amorphous Ga-Zn oxide (Ga:Zn = 2:1), O atom (bonded to 2 Ga and 1 Zn; 2.91 Å from the defect) at an O vacancy (charge 0; the missing O was bonded to 2 Ga and 1 Zn; nearest metals Ga at 1.5 Å, Ga at 1.6 Å, Zn at 3.3 Å, Ga at 3.3 Å and Ga at 3.5 Å) by r²SCAN (remark: not checked against measurements; a learned potential made the glass; with the core hole its sign may differ) -> initial-state O 1s core-level binding energy shift relative to the O average in the defect-free film -0.53 eV, O 1s BE shift (initial state only, same atom, defective minus pristine) -0.15 eV
a-InGaZnO (In:Ga:Zn = 1:4:1), O atom (bonded to 2 Ga and 1 Zn; 2.96 Å from the defect) at an O vacancy (charge 0; the missing O was bonded to 2 Ga and 1 Zn; nearest metals Ga at 1.5 Å, Ga at 1.6 Å, Zn at 2.2 Å, Zn at 3.6 Å and Zn at 3.6 Å) by r²SCAN (remark: not checked against measurements; a learned potential made the glass; with the core hole its sign may differ) -> initial-state O 1s core-level binding energy shift relative to the O average in the defect-free film -0.04 eV, O 1s BE shift (initial state only, same atom, defective minus pristine) -0.12 eV
amorphous indium-zinc oxide (1:2 In:Zn), O atom (neighbours Zn at 1.95 Å (which has 4 O), Zn at 1.98 Å (4 O), In at 2.09 Å (5 O), In at 2.21 Å (5 O)), sample 3, generated by quenching, no defect introduced by r²SCAN (remark: not checked against measurements; a learned potential made the glass) -> initial-state O 1s core-level binding energy shift relative to the O average in the defect-free film 0.04 eV
amorphous In-Ga oxide (In:Ga = 1:2), O atom (bonded to 2 In and 1 Ga; 3.79 Å from the defect) at an O vacancy (charge +2; the missing O was bonded to 3 Ga; nearest metals Ga at 1.8 Å, Ga at 2.1 Å, Ga at 2.8 Å, In at 3.1 Å and Ga at 3.5 Å) by r²SCAN (remark: not checked against measurements; a learned potential made the glass; without the cell's charged background, about 0.2 eV higher per unit of positive charge; with the core hole its sign may differ) -> initial-state O 1s core-level binding energy shift relative to the O average in the defect-free film -0.12 eV, O 1s BE shift (initial state only, same atom, defective minus pristine) 0.02 eV
amorphous indium-zinc oxide (2:1 In:Zn), O atom (bonded to 3 In; 3.00 Å from the defect) (the lower in shift of 2 such) at an O vacancy (charge +2; the missing O was bonded to 3 In and 1 Zn; nearest metals Zn at 2.0 Å, In at 2.4 Å, In at 2.5 Å, In at 2.6 Å and In at 3.3 Å) by r²SCAN (remark: not checked against measurements; a learned potential made the glass; without the cell's charged background, about 0.2 eV higher per unit of positive charge; with the core hole its sign may differ) -> initial-state O 1s core-level binding energy shift relative to the O average in the defect-free film -0.08 eV, O 1s BE shift (initial state only, same atom, defective minus pristine) 0.32 eV
amorphous indium-zinc oxide (1:5 In:Zn), O atom (neighbours Zn at 1.91 Å (which has 4 O), Zn at 1.92 Å (4 O), Zn at 1.95 Å (3 O), Zn at 2.01 Å (4 O); 2.63 Å from the defect) at an O vacancy holding one H (charge +1; as H on metal; the missing O was bonded to 4 Zn; nearest metals Zn at 1.9 Å, Zn at 2.0 Å, Zn at 2.0 Å, Zn at 2.6 Å and In at 3.0 Å) by r²SCAN (remark: not checked against measurements; a learned potential made the glass; without the cell's charged background, about 0.2 eV higher per unit of positive charge; with the core hole its sign may differ) -> initial-state O 1s core-level binding energy shift relative to the O average in the defect-free film 0.23 eV, O 1s BE shift (initial state only, same atom, defective minus pristine) 0.40 eV
amorphous Ga-Zn oxide (Ga:Zn = 1:1), O atom (bonded to 2 Ga and 1 Zn; 2.69 Å from the defect) at interstitial H (charge +1; as a hydroxyl; nearest metals Zn at 2.2 Å, Ga at 2.3 Å, Zn at 2.4 Å, Zn at 2.6 Å and Ga at 2.6 Å) by r²SCAN (remark: not checked against measurements; a learned potential made the glass; without the cell's charged background, about 0.2 eV higher per unit of positive charge; with the core hole its sign may differ) -> initial-state O 1s core-level binding energy shift relative to the O average in the defect-free film -0.24 eV, O 1s BE shift (initial state only, same atom, defective minus pristine) -0.05 eV
a-InGaZnO (In:Ga:Zn = 3:1:1), O atom (bonded to 3 In and 1 Zn; 3.39 Å from the defect) at interstitial H (charge -1; as H on metal; nearest metals Zn at 1.6 Å, In at 2.0 Å, In at 2.7 Å, Ga at 3.1 Å and In at 3.4 Å) by r²SCAN (remark: not checked against measurements; a learned potential made the glass; usually not the lowest form at this charge; without the cell's charged background, about 0.2 eV higher per unit of positive charge; with the core hole its sign may differ) -> initial-state O 1s core-level binding energy shift relative to the O average in the defect-free film 0.64 eV, O 1s BE shift (initial state only, same atom, defective minus pristine) 0.11 eV
a-InGaZnO (In:Ga:Zn = 3:2:1), O atom (bonded to 4 In; 3.95 Å from the defect) at an O vacancy holding one H (charge -1; as H on metal; the missing O was bonded to 2 In, 1 Ga and 1 Zn; nearest metals Ga at 2.1 Å, In at 2.1 Å, Zn at 2.5 Å, In at 2.5 Å and In at 3.6 Å) by r²SCAN (remark: not checked against measurements; a learned potential made the glass; metals trap two of the electrons, and in HSE06 such forms are almost never as stable as charge +1; includes a lasting rearrangement of the glass; without the cell's charged background, about 0.2 eV higher per unit of positive charge; with the core hole its sign may differ) -> initial-state O 1s core-level binding energy shift relative to the O average in the defect-free film -0.25 eV, O 1s BE shift (initial state only, same atom, defective minus pristine) 0.06 eV
amorphous gallium-zinc oxide (1:5 Ga:Zn), O atom (neighbours Ga at 1.80 Å (which has 4 O), Zn at 1.89 Å (4 O), Zn at 1.90 Å (4 O)), sample 3, generated by quenching, no defect introduced by r²SCAN (remark: not checked against measurements; a learned potential made the glass) -> initial-state O 1s core-level binding energy shift relative to the O average in the defect-free film -0.35 eV
amorphous Ga-Zn oxide (Ga:Zn = 5:1), O atom (bonded to 2 Ga and 1 Zn; 2.67 Å from the defect) at interstitial H (charge -1; as H on metal; nearest metals Zn at 1.7 Å, Ga at 1.7 Å, Zn at 2.8 Å, Ga at 3.1 Å and Ga at 3.1 Å) by r²SCAN (remark: not checked against measurements; a learned potential made the glass; usually not the lowest form at this charge; without the cell's charged background, about 0.2 eV higher per unit of positive charge; with the core hole its sign may differ) -> initial-state O 1s core-level binding energy shift relative to the O average in the defect-free film -0.52 eV, O 1s BE shift (initial state only, same atom, defective minus pristine) -0.09 eV
amorphous indium-zinc oxide (5:1 In:Zn), O atom (bonded to 4 In; 3.64 Å from the defect) at interstitial H (charge -1; as a hydroxyl; nearest metals In at 2.6 Å, In at 3.0 Å, In at 3.0 Å, In at 3.3 Å and In at 3.3 Å) by r²SCAN (remark: not checked against measurements; a learned potential made the glass; the structure isn't a minimum in HSE06; it may ionize in a larger cell; metals trap two of the electrons, and in HSE06 such forms are almost never as stable as charge +1; includes a lasting rearrangement of the glass; without the cell's charged background, about 0.2 eV higher per unit of positive charge; with the core hole its sign may differ) -> initial-state O 1s core-level binding energy shift relative to the O average in the defect-free film 0.39 eV, O 1s BE shift (initial state only, same atom, defective minus pristine) 0.21 eV
amorphous In-Ga oxide (In:Ga = 1:5), O atom (bonded to 1 In and 2 Ga; to 3 Ga without the defect; 2.69 Å from the defect) at an O vacancy holding one H (charge -1; as H on metal; the missing O was bonded to 1 In and 2 Ga; nearest metals In at 1.9 Å, Ga at 2.0 Å, Ga at 2.8 Å, Ga at 3.5 Å and Ga at 3.6 Å) by r²SCAN (remark: not checked against measurements; a learned potential made the glass; it may ionize in a larger cell; metals trap two of the electrons, and in HSE06 such forms are almost never as stable as charge +1; without the cell's charged background, about 0.2 eV higher per unit of positive charge; with the core hole its sign may differ) -> initial-state O 1s core-level binding energy shift relative to the O average in the defect-free film -0.38 eV, O 1s BE shift (initial state only, same atom, defective minus pristine) -0.78 eV
amorphous gallium-zinc oxide (1:2 Ga:Zn), O atom (of a hydroxyl; neighbours Ga at 1.83 Å (which has 4 O), Zn at 1.98 Å (4 O); H at 1.002 Å; 1.0 Å from the defect) at an O vacancy holding two H (charge +2; as one H on metal and a hydroxyl; the missing O was bonded to 2 Ga and 1 Zn; nearest metals Ga at 1.9 Å, Ga at 1.9 Å, Ga at 2.9 Å, Zn at 3.0 Å and Zn at 3.3 Å) by r²SCAN (remark: not checked against measurements; a learned potential made the glass; without the cell's charged background, about 0.2 eV higher per unit of positive charge; with the core hole its sign may differ) -> initial-state O 1s core-level binding energy shift relative to the O average in the defect-free film 0.49 eV, O 1s BE shift (initial state only, same atom, defective minus pristine) 0.41 eV
amorphous In-Ga-Zn oxide (In:Ga:Zn = 2:1:3), O atom (neighbours Ga at 1.81 Å (which has 4 O), Zn at 2.05 Å (4 O), In at 2.16 Å (6 O)), defect-free, quenched sample 5 by r²SCAN (remark: not checked against measurements; a learned potential made the glass) -> initial-state O 1s core-level binding energy shift relative to the O average in the defect-free film -0.13 eV
amorphous Ga2O3, O atom (bonded to 3 Ga; 2.65 Å from the defect) at an O vacancy holding two H (charge 0; as two H on metals; the missing O was bonded to 3 Ga; nearest metals Ga at 1.9 Å, Ga at 2.2 Å, Ga at 2.6 Å, Ga at 2.7 Å and Ga at 2.9 Å) by r²SCAN (remark: not checked against measurements; a learned potential made the glass; with the core hole its sign may differ) -> initial-state O 1s core-level binding energy shift relative to the O average in the defect-free film -0.46 eV, O 1s BE shift (initial state only, same atom, defective minus pristine) -0.19 eV